DFT results

Crystal & Symmetry & Functional & Remark & Result \\
\hline
AgAuCl$_4$ & C2/m, no. 12 & DFT (r2SCAN) & - & calculated lowest direct band-gap energy E$_{dir}$ 0.986 eV \\
YSc$_4$Ir$_5$ & P4/mmm, no. 123 & vdW-DF2 & doubtful: it includes the strain energy of another functional's geometry & ΔE$_f$ -1.1 eV atom⁻¹ \\
In$_2$Ga$_2$GeO$_8$ & C2/m, no. 12 & DFT (r2SCAN) & - & shortest Ga nearest-neighbour distance 1.840 Å; maximum distance from Ga to its first-shell neighbors 1.880 Å \\
Cu$_4$CdHgBr$_8$ & Amm2, no. 38 & hybrid DFT (HSE06) & - & calculated band gap E$_g$ 1.6 eV \\